transition-state theory on ωB97M-V//r2SCAN+rVV10 predicts that the reaction O-H* + AlMe2(OiPr) → O-AlMe(OiPr)* + CH4 (first ligand exchange) on hydroxylated wurtzite ZnO(10-10), with 3.0 terminal OH, 3.0 bridging OH and 3.0 H2O per nm² (1.34 nm² cell) (remark: r2SCAN+rVV10 missed its lab check on barriers) has a log10 of the rate constant of crossing the barrier in s⁻¹ (from the adsorbed state, 100 °C) of 0.4, a log10 of the rate constant of crossing the barrier in s⁻¹ (from the adsorbed state, 200 °C) of 3.0, a log10 of the rate constant of crossing the barrier in s⁻¹ (from the adsorbed state, 300 °C) of 4.7 and a log10 of the rate constant of crossing the barrier in s⁻¹ (from the adsorbed state, 400 °C) of 5.9.
transition-state theory on rev-vdW-DF2//r2SCAN+rVV10 gives the reaction O-H* + WF6 → O-WF5* + HF (first ligand exchange) on a-Al2O3 with 7.2 OH/nm² (1.11 nm² surface cell) (remark: r2SCAN+rVV10 missed its lab check on barriers; one patch of a glass that a learned potential made; other bonds change too; the products lie above the transition state) a log10 of the rate constant of crossing the barrier in s⁻¹ (from the adsorbed state, 100 °C) of 8.6, a log10 of the rate constant of crossing the barrier in s⁻¹ (from the adsorbed state, 200 °C) of 9.4, a log10 of the rate constant of crossing the barrier in s⁻¹ (from the adsorbed state, 300 °C) of 9.8 and a log10 of the rate constant of crossing the barrier in s⁻¹ (from the adsorbed state, 400 °C) of 10.2.
transition-state theory on ωB97M-V//r2SCAN+rVV10 predicts that the reaction PH2C(CH3)3(g) → PHC(CH3)3* + H* (dissociative adsorption; PHC(CH3)3 goes to the Ga atom and H to the Sb atom) at two bonded surface atoms (bare Ga and bare Sb) on clean GaSb(110) (1.58 nm² cell) (remark: r2SCAN+rVV10 missed its lab check on barriers) has a log10 of the rate constant of crossing the barrier in s⁻¹ (from the adsorbed state, 400 °C) of 0.0, a log10 of the rate constant of crossing the barrier in s⁻¹ (from the adsorbed state, 550 °C) of 2.4 and a log10 of the rate constant of crossing the barrier in s⁻¹ (from the adsorbed state, 700 °C) of 4.1.
transition-state theory on rev-vdW-DF2//r2SCAN+rVV10 predicts that the etch step *NbO + *F → NbOF(g) (the Nb is an adatom, and takes F from the terrace) on Nb(110) with 0.8×10¹⁴ F/cm² on its terrace (1.23 nm² surface cell) (remark: not checked against measurements; a higher saddle may lie on the way; its electronic state is in doubt; the products lie above the transition state) has a log10 of the rate constant of crossing the barrier in s⁻¹ (25 °C) of 7.5, a log10 of the rate constant of crossing the barrier in s⁻¹ (250 °C) of 9.8 and a log10 of the rate constant of crossing the barrier in s⁻¹ (600 °C) of 11.0.
transition-state theory on rev-vdW-DF2//r2SCAN+rVV10 predicts that the reaction Ni(CO)4 → Ni(CO)3* + CO* (dissociative adsorption) on clean Pt(111) (1.07 nm² surface cell) (remark: r2SCAN+rVV10 missed its lab check on barriers; its electronic state is in doubt) has a log10 of the rate constant of crossing the barrier in s⁻¹ (from the adsorbed state, 100 °C) of 12.0, a log10 of the rate constant of crossing the barrier in s⁻¹ (from the adsorbed state, 300 °C) of 12.2 and a log10 of the rate constant of crossing the barrier in s⁻¹ (from the adsorbed state, 400 °C) of 12.2.
transition-state theory on ωB97M-V//r2SCAN+rVV10 predicts that the reaction O-H* + O-HfCl3* → (O)2HfCl2* + HCl (later ligand exchange; following O-H* + HfCl4 → O-HfCl3* + HCl; the grafted Hf is bonded to two O and one OH of the surface) on amorphous Ta2O5 with 4.7 OH per nm² (1.27 nm² cell) (remark: r2SCAN+rVV10 missed its lab check on barriers; may be largely strain; one patch of a glass that a learned potential made; the products lie above the transition state) has a log10 of the rate constant of crossing the barrier in s⁻¹ (100 °C) of -0.2, a log10 of the rate constant of crossing the barrier in s⁻¹ (200 °C) of 2.6, a log10 of the rate constant of crossing the barrier in s⁻¹ (300 °C) of 4.5 and a log10 of the rate constant of crossing the barrier in s⁻¹ (400 °C) of 5.8.
transition-state theory on HSE06-D3(BJ)//r2SCAN+rVV10 with a ωB97M-V cluster correction gives the etch step (*Ge)2(*GeH)Ge(OH) + HF(g) + HF(g) → (*Ge)2(*GeH)GeF + HF(g) + H2O(g) (HF replacing OH, with a second HF as the proton's relay) on Ge(100)-(2×1), with one OH and one H on each dimer, and every OH on the same side of the row (at the Ge that starts bonded to O at 1.80, Ge at 2.44, Ge at 2.45 and Ge at 2.52 Å, whose 1.80 Å bond breaks, 1.28 nm² cell) (remark: r2SCAN+rVV10 missed its lab check on barriers; the products lie above the transition state) a log10 of the rate constant of crossing the barrier in s⁻¹ (from the adsorbed state, 25 °C) of 1.3, a log10 of the rate constant of crossing the barrier in s⁻¹ (from the adsorbed state, 250 °C) of 6.4 and a log10 of the rate constant of crossing the barrier in s⁻¹ (from the adsorbed state, 600 °C) of 9.2.
transition-state theory on rev-vdW-DF2//r2SCAN+rVV10 predicts that the reaction Si-H* + Si2Cl6 → Si-Si(SiCl3)Cl2* + HCl (ligand exchange on a hydrogen-ended surface; SiCl3 = trichlorosilyl) on (2×1)-reconstructed Si0.5Ge0.5(100) surface with each dimer atom capped by a single hydrogen atom (1.22 nm² surface cell) (remark: not checked against measurements; one random arrangement of the alloy) has a log10 of the rate constant of crossing the barrier in s⁻¹ (from the adsorbed state, 300 °C) of -1.3 and a log10 of the rate constant of crossing the barrier in s⁻¹ (from the adsorbed state, 400 °C) of 0.9.
transition-state theory on r2SCAN+rVV10 predicts that the reaction SiCl4 → SiCl3* + Cl* (dissociative adsorption) on InGaZnO4 (amorphous, bare surface) (1.16 nm² supercell) (remark: this method missed its lab check on barriers; one patch of a glass that a learned potential made) has a log10 of the rate constant of crossing the barrier in s⁻¹ (from the adsorbed state, 100 °C) of 9.1, a log10 of the rate constant of crossing the barrier in s⁻¹ (from the adsorbed state, 200 °C) of 9.8, a log10 of the rate constant of crossing the barrier in s⁻¹ (from the adsorbed state, 300 °C) of 10.2 and a log10 of the rate constant of crossing the barrier in s⁻¹ (from the adsorbed state, 400 °C) of 10.5.
transition-state theory on RPBE//r2SCAN+rVV10 predicts that the reaction NMe2* + H* → HNMe2 (ligand's removal by adsorbed hydrogen; following HNMe2 → NMe2* + H*) on clean Cu(111) (0.88 nm² surface cell) (remark: not checked against measurements) has a log10 of the rate constant of crossing the barrier in s⁻¹ (from the start of the path, 100 °C) of 4.2, a log10 of the rate constant of crossing the barrier in s⁻¹ (from the start of the path, 200 °C) of 6.3, a log10 of the rate constant of crossing the barrier in s⁻¹ (from the start of the path, 300 °C) of 7.7 and a log10 of the rate constant of crossing the barrier in s⁻¹ (from the start of the path, 400 °C) of 8.7.
transition-state theory on rev-vdW-DF2//r2SCAN+rVV10 predicts that the reaction N-H* + SnMe(NMe2)3 → N-SnMe(NMe2)2* + HNMe2 (first ligand exchange) on (0001) face of β-Si3N4 bearing 6.0 NH2 and 6.0 NH per 100 Å² (1.50 nm² supercell) (remark: r2SCAN+rVV10 missed its lab check on barriers) has a log10 of the rate constant of crossing the barrier in s⁻¹ (from the adsorbed state, 100 °C) of 2.4, a log10 of the rate constant of crossing the barrier in s⁻¹ (from the adsorbed state, 200 °C) of 4.4, a log10 of the rate constant of crossing the barrier in s⁻¹ (from the adsorbed state, 300 °C) of 5.7 and a log10 of the rate constant of crossing the barrier in s⁻¹ (from the adsorbed state, 400 °C) of 6.6.
transition-state theory on r2SCAN+rVV10 predicts that the reaction AsH2C(CH3)3(g) → AsHC(CH3)3* + H* (dissociative adsorption; AsHC(CH3)3 goes to the Al atom and H to the Sb atom) at two bonded surface atoms (bare Al and bare Sb) on AlSb(110) surface without adsorbates (1.61 nm² surface cell) (remark: this method missed its lab check on barriers) has a log10 of the rate constant of crossing the barrier in s⁻¹ (from the adsorbed state, 400 °C) of 4.1, a log10 of the rate constant of crossing the barrier in s⁻¹ (from the adsorbed state, 550 °C) of 5.7 and a log10 of the rate constant of crossing the barrier in s⁻¹ (from the adsorbed state, 700 °C) of 6.9.
transition-state theory on HSE06-D3(BJ)//r2SCAN+rVV10 predicts that the etch step (*O)3SiF + HF(g) + NH3(g) → (*O)2SiF2 + *OH + NH3(g) (HF breaking the Si-O back bond, with NH3 as the proton's relay) on amorphous SiO2 with an areal fluorine density of 4.1 atoms/nm² (reacting Si: initial d(Si-F) = 1.56 Å, d(Si-O) = 1.61, 1.62, 1.64 Å, 1.64 Å bond broken, 1.45 nm² supercell) (remark: r2SCAN+rVV10 missed its lab check on barriers; one patch of a glass that a learned potential made; one site of one small amorphous model; the surface is metastable, as it has a lower form) has a log10 of the rate constant of crossing the barrier in s⁻¹ (from the adsorbed state, 25 °C) of 6.4, a log10 of the rate constant of crossing the barrier in s⁻¹ (from the adsorbed state, 250 °C) of 9.3 and a log10 of the rate constant of crossing the barrier in s⁻¹ (from the adsorbed state, 600 °C) of 10.8.
transition-state theory on r2SCAN+rVV10 predicts that the ligand transfer O* + Hhfac → O-H* + hfac*, which hands hfac to a top Ti atom (originally bonded to 5 O) on bare rutile TiO2(110) (1.15 nm² cell) (remark: not checked against measurements; sensitive to the slab's thickness) has a log10 of the rate constant of crossing the barrier in s⁻¹ (from the adsorbed state, 150 °C) of 10.4, a log10 of the rate constant of crossing the barrier in s⁻¹ (from the adsorbed state, 250 °C) of 10.9 and a log10 of the rate constant of crossing the barrier in s⁻¹ (from the adsorbed state, 350 °C) of 11.2.
transition-state theory on ωB97M-V//r2SCAN+rVV10 gives the reaction C2H5* + H* → C2H6(g) (recombinative desorption) at two top atoms that face each other across a trough (Al-C2H5 and As-H) on otherwise clean AlAs(110) (1.36 nm² cell) (remark: r2SCAN+rVV10 missed its lab check on barriers) a log10 of the rate constant of crossing the barrier in s⁻¹ (400 °C) of 3.6, a log10 of the rate constant of crossing the barrier in s⁻¹ (550 °C) of 5.2 and a log10 of the rate constant of crossing the barrier in s⁻¹ (700 °C) of 6.3.
transition-state theory on RPBE//r2SCAN+rVV10 gives the etch step *OH + *OH → *O + H2O(g) (H2O forming from OH and a neighbouring OH; once the site has reacted with 2 HF) on ZrO2(001) (monoclinic, clean surface) (1.07 nm² surface cell) (remark: not checked against measurements; the initial surface may have a lower form; the products lie above the transition state; the surface is metastable, as it has a lower form) a log10 of the rate constant of crossing the barrier in s⁻¹ (25 °C) of -1.2, a log10 of the rate constant of crossing the barrier in s⁻¹ (250 °C) of 5.0 and a log10 of the rate constant of crossing the barrier in s⁻¹ (600 °C) of 8.2.
transition-state theory on RPBE//r2SCAN+rVV10 gives the reaction SiH3* + H* → SiH4(g) (recombinative desorption) at an adatom and the nearest rest atom (N-SiH3 and In-H) on 2×2-reconstructed InN(0001) with N adatoms and H termination outside the reaction site (1.30 nm² surface cell) (remark: r2SCAN+rVV10 missed its lab check on barriers; the reference surface relaxed to a lower form) a log10 of the rate constant of crossing the barrier in s⁻¹ (400 °C) of -5.5, a log10 of the rate constant of crossing the barrier in s⁻¹ (550 °C) of -2.1 and a log10 of the rate constant of crossing the barrier in s⁻¹ (700 °C) of 0.2.
transition-state theory on HSE06-D3(BJ)//r2SCAN+rVV10 gives the reaction O-H* + TiCl4 → O-TiCl3* + HCl (first ligand exchange) on GaAs(110), with one OH on each top Ga and one H on each top As (1.35 nm² cell) (remark: r2SCAN+rVV10 missed its lab check on barriers; a lower path may exist) a log10 of the rate constant of crossing the barrier in s⁻¹ (from the adsorbed state, 100 °C) of 6.2, a log10 of the rate constant of crossing the barrier in s⁻¹ (from the adsorbed state, 200 °C) of 7.6, a log10 of the rate constant of crossing the barrier in s⁻¹ (from the adsorbed state, 300 °C) of 8.6 and a log10 of the rate constant of crossing the barrier in s⁻¹ (from the adsorbed state, 400 °C) of 9.3.
transition-state theory on r2SCAN+rVV10 gives the reaction SiH3* → SiH2* + H* (decomposition of an adsorbed fragment; the group's H moves to a surface Ge atom that is three or more bonds from its site, and its Si atom bonds to a surface Ge atom that is two bonds from its site) at the two atoms of one dimer (Ge-SiH3 and Sn-H) on otherwise clean germanium (001)-(2×1) surface (2.56 nm² surface cell) (remark: this method missed its lab check on barriers; a bare dimer is flat rather than buckled in some state; a spin crossing wasn't calculated; a structure isn't fully relaxed) a log10 of the rate constant of crossing the barrier in s⁻¹ (300 °C) of 2.9, a log10 of the rate constant of crossing the barrier in s⁻¹ (400 °C) of 4.3 and a log10 of the rate constant of crossing the barrier in s⁻¹ (500 °C) of 5.4.
transition-state theory on HSE06-D3(BJ)//r2SCAN+rVV10 predicts that the reaction SnCl2(g) + H* → SnHCl2* (insertion in a surface bond) at a surface Si atom on H/Si(111) (1.15 nm² supercell) (remark: not checked against measurements) has a log10 of the rate constant of crossing the barrier in s⁻¹ (from the adsorbed state, 800 °C) of 5.4 and a log10 of the rate constant of crossing the barrier in s⁻¹ (from the adsorbed state, 1000 °C) of 6.5.
transition-state theory on rev-vdW-DF2//r2SCAN+rVV10 gives the reaction O-H* + WF6 → O-WF5* + HF (first ligand exchange) on OH/H2O-terminated GaN(0001) in a 3:1 ratio over all outermost Ga atoms (1.05 nm² surface cell) (remark: r2SCAN+rVV10 missed its lab check on barriers; a higher saddle may lie on the way; other bonds change too; the polar slab has an unscreened field) a log10 of the rate constant of crossing the barrier in s⁻¹ (from the adsorbed state, 400 °C) of 6.9.
transition-state theory on RPBE//r2SCAN+rVV10 predicts that the reaction O-H* + O-Ti(OiPr)3* → (O)2Ti(OiPr)2* + iPrOH (later ligand exchange; following O-H* + Ti(OiPr)4 → O-Ti(OiPr)3* + iPrOH; the grafted Ti is bonded to two O of the surface) on hydroxylated m-HfO2(-111) with 2.3 terminal and 2.3 bridging OH groups per nm² (1.31 nm² surface cell) (remark: r2SCAN+rVV10 missed its lab check on barriers; a higher saddle may lie on the way; a lower path may exist) has a log10 of the rate constant of crossing the barrier in s⁻¹ (100 °C) of -11.1, a log10 of the rate constant of crossing the barrier in s⁻¹ (200 °C) of -6.1, a log10 of the rate constant of crossing the barrier in s⁻¹ (300 °C) of -2.9 and a log10 of the rate constant of crossing the barrier in s⁻¹ (400 °C) of -0.6.
transition-state theory on ωB97M-V//r2SCAN+rVV10 predicts that the reaction AsH2C(CH3)3(g) + CH3* → AsHC(CH3)3* + CH4(g) (exchange with a surface group; the molecule's H atom bonds to the surface group's C atom, and the rest of the molecule stays on the surface) at a surface In atom on InSb (110) surface, otherwise clean (co-adsorbed H on an adjacent Sb, slab supercell with 1.80 nm² surface area per side) (remark: not checked against measurements) has a log10 of the rate constant of crossing the barrier in s⁻¹ (from the adsorbed state, 300 °C) of 0.7, a log10 of the rate constant of crossing the barrier in s⁻¹ (from the adsorbed state, 400 °C) of 2.5 and a log10 of the rate constant of crossing the barrier in s⁻¹ (from the adsorbed state, 500 °C) of 3.8.
transition-state theory on r2SCAN+rVV10 predicts that the reaction Cl* + H* → HCl(g) (recombinative desorption) at two bonded surface atoms (In-Cl and P-H) on InP (110) surface, otherwise clean (1.47 nm² surface cell) (remark: this method missed its lab check on barriers; the products lie above the transition state) has a log10 of the rate constant of crossing the barrier in s⁻¹ (400 °C) of 3.5, a log10 of the rate constant of crossing the barrier in s⁻¹ (550 °C) of 5.2 and a log10 of the rate constant of crossing the barrier in s⁻¹ (700 °C) of 6.4.
transition-state theory on rev-vdW-DF2//r2SCAN+rVV10 gives the etch step *RuO + *F → RuOF(g) (the Ru is an adatom, and takes F from the terrace) on Ru(10-10) with 4.4 F per nm² on its terrace (0.92 nm² cell) (remark: not checked against measurements; its electronic state is in doubt; r2SCAN+rVV10's magnetism here may be an artefact; the products lie above the transition state; the saddle may be that of another motion) a log10 of the rate constant of crossing the barrier in s⁻¹ (25 °C) of 11.0, a log10 of the rate constant of crossing the barrier in s⁻¹ (250 °C) of 11.8 and a log10 of the rate constant of crossing the barrier in s⁻¹ (600 °C) of 12.2.
transition-state theory on HSE06-D3(BJ)//r2SCAN+rVV10 predicts that the ligand transfer F* + AlCl(CH3)2 → CH3* + AlFCl(CH3), which hands CH3 to the added Zn atom (originally bonded to 5 F) on ZnF2(110) surface with one added formula unit of ZnF2 (1.65 nm² surface cell) (remark: r2SCAN+rVV10 missed its lab check on barriers; a higher saddle may lie on the way; a surface atom is also pulled from its site; the products lie above the transition state) has a log10 of the rate constant of crossing the barrier in s⁻¹ (from the adsorbed state, 150 °C) of 8.2, a log10 of the rate constant of crossing the barrier in s⁻¹ (from the adsorbed state, 250 °C) of 9.1 and a log10 of the rate constant of crossing the barrier in s⁻¹ (from the adsorbed state, 350 °C) of 9.7.
transition-state theory on HSE06-D3(BJ)//r2SCAN+rVV10 with a ωB97M-V cluster correction predicts that the reaction O-H* + ZnEt2 → O-ZnEt* + C2H6 (first ligand exchange) on 4H-SiC(0001), with one OH on each top Si atom (0.98 nm² cell) (remark: r2SCAN+rVV10 missed its lab check on barriers; on the hexagonally stacked one of this polytype's two terraces) has a log10 of the rate constant of crossing the barrier in s⁻¹ (from the adsorbed state, 100 °C) of 4.9, a log10 of the rate constant of crossing the barrier in s⁻¹ (from the adsorbed state, 200 °C) of 6.4, a log10 of the rate constant of crossing the barrier in s⁻¹ (from the adsorbed state, 300 °C) of 7.4 and a log10 of the rate constant of crossing the barrier in s⁻¹ (from the adsorbed state, 400 °C) of 8.1.
transition-state theory on rev-vdW-DF2//r2SCAN+rVV10 gives the ligand transfer F* + HBr → Br* + HF, which hands Br to a top In atom (originally bonded to 3 O and 3 F) on bixbyite-structure In2O3(111) fluorinated to 3.4 F per nm² (1.78 nm² surface cell) (remark: r2SCAN+rVV10 missed its lab check on barriers; a barrierless path may exist; the reagent may bind far more strongly at the surface's O) a log10 of the rate constant of crossing the barrier in s⁻¹ (from the adsorbed state, 150 °C) of 6.7 and a log10 of the rate constant of crossing the barrier in s⁻¹ (from the adsorbed state, 250 °C) of 7.6.
transition-state theory on RPBE//r2SCAN+rVV10 gives the reaction Me* + H* → CH4 (ligand's removal by adsorbed hydrogen; following CH4 → Me* + H*) on bare Al(111) (1.10 nm² cell) (remark: not checked against measurements) a log10 of the rate constant of crossing the barrier in s⁻¹ (100 °C) of 0.3, a log10 of the rate constant of crossing the barrier in s⁻¹ (200 °C) of 3.0, a log10 of the rate constant of crossing the barrier in s⁻¹ (300 °C) of 4.7 and a log10 of the rate constant of crossing the barrier in s⁻¹ (400 °C) of 6.0.
transition-state theory on rev-vdW-DF2//r2SCAN+rVV10 gives the reaction WCl4* → WCl3* + Cl* (further dissociation; following WCl5 → WCl4* + Cl*; the grafted W is bonded to four Rh of the surface) on clean Rh(111) (0.99 nm² surface cell) (remark: not checked against measurements; its electronic state is in doubt; r2SCAN+rVV10's magnetism here may be an artefact) a log10 of the rate constant of crossing the barrier in s⁻¹ (100 °C) of 9.9, a log10 of the rate constant of crossing the barrier in s⁻¹ (200 °C) of 10.5, a log10 of the rate constant of crossing the barrier in s⁻¹ (300 °C) of 10.9 and a log10 of the rate constant of crossing the barrier in s⁻¹ (400 °C) of 11.1.
transition-state theory on r2SCAN+rVV10 predicts that the reaction AlMe3 → AlMe2* + Me* (dissociative adsorption) on bare Re(0001) (1.05 nm² cell) (remark: this method missed its lab check on barriers) has a log10 of the rate constant of crossing the barrier in s⁻¹ (from the adsorbed state, 100 °C) of 11.9.
transition-state theory on RPBE//r2SCAN+rVV10 predicts that the etch step *Ru + *Cl → RuCl(g) (the Ru is an adatom, and takes Cl from the terrace) on RuAl(110) bearing 1.0 Cl per nm² on the terrace (1.00 nm² surface cell) (remark: not checked against measurements; its electronic state is in doubt; r2SCAN+rVV10's magnetism here may be an artefact; the products lie above the transition state) has a log10 of the rate constant of crossing the barrier in s⁻¹ (25 °C) of 8.2, a log10 of the rate constant of crossing the barrier in s⁻¹ (250 °C) of 10.3 and a log10 of the rate constant of crossing the barrier in s⁻¹ (600 °C) of 11.4.